DFT results

The (100) surface of magnesium platinum aluminum oxide MgPtAl$_2$O$_6$ [#2] was studied in DFT (r2SCAN), where its surface energy per unit area equals 1.40 J/m².
Within DFT (r2SCAN), a tetragonal YOF(101) slab is found to have a surface energy per unit area of 0.82 J/m².
The (170) surface of hafnium tantalum boride HfTaB$_3$ [#63] was studied in DFT (r2SCAN), where its surface energy per unit area equals 3.21 J/m².
Within r²SCAN+rVV10, the (107) surface of Ta-W-Au compound Ta$_2$WAu$_2$ [#139] is found to have a surface energy per unit area of 2.75 J/m².
The (10-14) surface of lanthanum yttrium gallium oxide La$_8$YGa$_7$O$_{24}$ [#148] was studied in DFT (r2SCAN), where its surface energy per unit area equals 1.25 J/m².
The (100) surface of Ni-Pd-Pt compound NiPd$_3$Pt$_2$ [#123] was studied in DFT (r2SCAN), where its surface energy per unit area equals 1.99 J/m².
The (02-21) surface of Sc-Zr-Fe-Al compound ScZrFeAl$_3$ [#160] was studied in DFT (r2SCAN), where its surface energy per unit area equals 1.71 J/m².
The (10-11) surface of yttrium cobalt boride YCo$_3$B$_2$ [#191] was studied in DFT (r2SCAN), where its surface energy per unit area equals 2.31 J/m².